DFT results

* SiPh(OMe)3 adsorbed on amorphous SiO2 with 2.1 OSiMe3 and 2.1 OH per nm², non-dissociative adsorption, θ = 0.69 nm⁻²: r²SCAN+rVV10 (remark: distant slab atoms move, so it may depend on the cell's size; one small patch, and a learned potential made the glass; the surface is metastable, as it has a lower form) shortest hydrogen bond (O-H···O, from the surface's H to the acceptor) 1.70 Å, largest change in Si-O bond length on adsorption 0.030 Å, largest change in C-O bond length on adsorption 0.017 Å